{"formula": "germanium-doped GaAs with a dopant concentration of 10^17.9 cm⁻³, grown at 1000 °C and anion share 0", "xc": "HSE (33% exact exchange) defect energies in mass action", "decimal logarithm of the hole number density per cubic centimetre": 17.71, "solute supersaturation Δμ [eV]": -0.976}
{"formula": "orthorhombic PbHfF8", "sg": "Amm2", "xc": "HSE06", "theoretical direct gap Eg^dir [eV]": 3.66}
{"formula": "GeSi alloy (Si fraction: 50%, dopant: Al, doping level: 10^17.9/cm³, growth temperature: 750 °C)", "xc": "VASP (PBEsol with hybrid band edges)", "decimal logarithm of the hole number density per cubic centimetre": 17.84, "EA − EV [eV]": 0.0198, "solute supersaturation Δμ [eV]": -0.527}
{"formula": "orthorhombic Ta2SiB2", "sg": "Cmmm", "case": "spin polarisation off", "xc": "r²SCAN+rVV10", "atomic volume [Å^3/atom]": 11}
{"formula": "tetragonal ScZrNi2Sn2", "sg": "P-4m2", "xc": "r²SCAN", "net magnetization [μ_B/atom]": 0.0}
{"formula": "tetragonal Pt5Si", "sg": "I4/mcm", "xc": "r²SCAN", "E_f [eV atom⁻¹]": -0.3}
{"formula": "monoclinic Pd2SnGe", "sg": "P21/m", "xc": "r²SCAN", "net magnetization [μ_B/atom]": 0.0}
{"formula": "LiBe2AlSe4", "sg": "Pc", "xc": "r²SCAN", "theoretical band gap Eg [eV]": 3.4}
{"formula": "Cu2O, doped with 10^18.3 cm⁻³ Li, grown at 630 °C with anion share 0.8", "xc": "VASP (PBEsol with hybrid band edges)", "log₁₀(compensating charge density/cm⁻³)": 18.19}
{"formula": "orthorhombic Rb2ZnO2", "sg": "Ibam", "xc": "r²SCAN", "ρ [g/cc]": 4.72, "decomposition energy (negative if stable) [meV atom⁻¹]": 8, "atomisation energy per atom [eV atom⁻¹]": 3.14}
{"formula": "CrGa4", "sg": "Im-3m", "case": "(110) surface, another cut, no spin", "xc": "r²SCAN", "surface energy per unit area [J/m2]": 1.6}
{"formula": "Ca5Pt2Bi", "sg": "I4/mcm", "xc": "PBE", "ρ [g/cc]": 5.79, "decomposition energy (negative if stable) [meV atom⁻¹]": -4, "atomisation energy per atom [eV atom⁻¹]": 3.73, "DOS at EF [per eV per atom]": 0.69}
{"formula": "orthorhombic CaBiO2Cl", "sg": "Cmcm", "xc": "r²SCAN+rVV10", "atomic volume [Å^3/atom]": 18}
{"formula": "tetragonal ZnBeSe2", "sg": "I-42d", "xc": "r²SCAN+rVV10", "ρ [g/cc]": 4.93, "decomposition energy (negative if stable) [meV atom⁻¹]": 9, "atomisation energy per atom [eV atom⁻¹]": 3.62}
{"formula": "rhombohedral SrUO4", "sg": "R-3m", "xc": "r²SCAN+rVV10", "net magnetization [μ_B/atom]": 0.0}
{"formula": "triclinic CuV2O6", "sg": "P-1", "xc": "r²SCAN+U", "ρ [g/cc]": 3.93, "decomposition energy (negative if stable) [meV atom⁻¹]": -12}
{"formula": "orthorhombic NbZnB", "sg": "Cmcm", "case": "(010) face", "xc": "RPBE", "RPBE adsorption energy of H [eV]": -0.01, "DFT-RPBE CH3 adsorption energy [eV]": 1.28, "ΔE_H* − ΔE_CH3* from RPBE [eV]": -1.30}
{"formula": "rhombohedral ThCl2F2", "sg": "R-3m", "xc": "r²SCAN+rVV10", "net magnetization [μ_B/atom]": 0.0}
{"formula": "BeUO4", "sg": "Cmcm", "xc": "r²SCAN+rVV10", "E_f [eV atom⁻¹]": -3.1}
{"formula": "monoclinic MgIn2O2Cl4", "sg": "C2/m", "case": "gap: HSE06, wavelength: 589, thickness: 500", "xc": "r²SCAN with independent particles and HSE06's gap, where absorption reaches 1 per μm", "remark": "by direct transitions alone, 0.16 eV above the indirect gap", "E(α = 1 μm⁻¹) [eV]": 4.83}
{"formula": "monoclinic Cu2SnO3", "sg": "C2/m", "xc": "HSE06", "theoretical band gap Eg [eV]": 0.7}
{"formula": "trigonal HfZrO2", "sg": "P31m", "xc": "r²SCAN", "compression modulus [GPa]": 217}
{"formula": "defect chalcopyrite ZnAl2Se4", "xc": "a fit to the RPA's screening (on r²SCAN's bands)", "range-separation parameter [Å⁻¹]": 1.20}
{"formula": "Al2V2Re2O15", "sg": "R-3m", "xc": "r²SCAN", "atomic volume [Å^3/atom]": 16}
{"formula": "orthorhombic HoInCl6", "sg": "F222", "case": "U: 5, valence: 3", "xc": "r²SCAN+U, with Ho³⁺ and U = 5 eV", "r2SCAN+U energy of the highest occupied 4f state [eV]": -3.5, "energy position of the first unoccupied 4f state from r²SCAN+U [eV]": 4.6}
{"formula": "GaN: the GaN(10−10) surface with 1 Mg and 1 O added, structure 4d61fc", "xc": "Our DFT code (PBEsol)", "energy relative to the initial configuration [eV]": 0.57}
{"formula": "H3C–Si–O–Si–OH surface dimer", "xc": "Quantum ESPRESSO (PBE, equivalent core)", "Si 2p CLS (left atom) [eV]": 1.29, "Si 2p chemical shift for the right-hand atom [eV]": 1.82}
{"formula": "beta-KSiH3", "sg": "Pnma", "xc": "r²SCAN+U ΔSCF, scaled to measurement", "estimated E_abs (Eu²⁺, lowest 4f→5d) [eV]": 2.81}
{"formula": "cubic DyHfGa6", "sg": "Fm-3m", "xc": "BEEF-vdW", "atomic volume [Å^3/atom]": 19}
{"formula": "orthorhombic LaBO3", "sg": "Pnma", "case": "(210) face", "xc": "r²SCAN+rVV10", "surface energy per unit area [J/m2]": 1.0}
{"formula": "tetragonal Np2CoSb3", "sg": "P4mm", "xc": "r²SCAN", "E_f [eV atom⁻¹]": -0.6}
{"formula": "antiperovskite K3OI", "xc": "r²SCAN+rVV10", "net magnetization [μ_B/atom]": 0.0}